Simulation summary

formula & symmetry & system & theory & result \\
\hline
zinc blende Sn$_{0.5}$Ge$_{0.5}$ & - & -1.5% equibiaxial strain in (001) & PET-OMAD-S (machine-learned potential) & lowest zone-center optical phonon frequency (negative if imaginary) 229.7 1/cm \\
Ge2 Hf1 O8 Zr1 & I$\bar{4}$m2 & - & DFT-PBEsol & lowest zone-center optical phonon frequency (negative if imaginary) 101.8 1/cm \\
Ag5CuSn2 & Pmm2 & - & SevenNet-l3i5 (machine-learned potential) & lowest zone-center optical phonon frequency (negative if imaginary) 39.16 1/cm \\
Ti$_{2}$CCl$_{2}$ MXene & - & - & rVV10 & lowest zone-center optical phonon frequency (negative if imaginary) 138.9 1/cm \\
Al1 C2 Sb1 Ti4 & P$\bar{6}$m2 & - & PET-MAD-S 1.6 (machine-learned potential) & lowest zone-center optical phonon frequency (negative if imaginary) 88.33 1/cm \\
ScAlO$_{3}$ (scandium aluminate) & R3c & - & DFT-PBE & lowest zone-center optical phonon frequency (negative if imaginary) 228.9 1/cm; average high-frequency dielectric constant 4.208; direction-averaged n(0) 2.051; signed birefringence (n$_{ε}$ − n$_{ω}$) -0.061 \\
WMo$_{2}$ intermetallic & P$\bar{3}$m1 & - & optB88-vdW & lowest zone-center optical phonon frequency (negative if imaginary) 170.8 1/cm \\
gamma-TiCu & - & at a pressure of 6 GPa & PET-OMAD-S (machine-learned potential) & lowest zone-center optical phonon frequency (negative if imaginary) 189.7 1/cm \\
NaNO2 & Imm2 & - & PBEsol+D3 & lowest zone-center optical phonon frequency (negative if imaginary) 133.9 1/cm \\
L12 Pd$_{3}$Sn & Pm$\bar{3}$m & - & DFT-PBEsol & lowest zone-center optical phonon frequency (negative if imaginary) 112.7 1/cm \\
Si (silicon) & Ia$\bar{3}$ & +1.5% equibiaxial strain in (001) & DFT (LDA) & lowest zone-center optical phonon frequency (negative if imaginary) 161.2 1/cm \\
wurtzite SiGe & P63mc & - & DFT (LDA) & lowest zone-center optical phonon frequency (negative if imaginary) 72.49 1/cm \\
sodium ruthenium oxide Na$_{4}$RuO$_{4}$ & I4/m & - & SevenNet-0 (machine-learned potential) & lowest zone-center optical phonon frequency (negative if imaginary) 85.02 1/cm \\
HfZr3S8 & P-42m & - & DFT-PBE & lowest zone-center optical phonon frequency (negative if imaginary) 23.45 1/cm \\
PtAu & P-6m2 & +2.25% biaxial strain in the (0001) plane, other dimensions held & DFT-PBEsol & lowest zone-center optical phonon frequency (negative if imaginary) 36.28 1/cm \\
S2 Se1 Te2 Zn5 & I$\bar{4}$m2 & - & Stillinger-Weber (force field) & lowest zone-center optical phonon frequency (negative if imaginary) 59.04 1/cm \\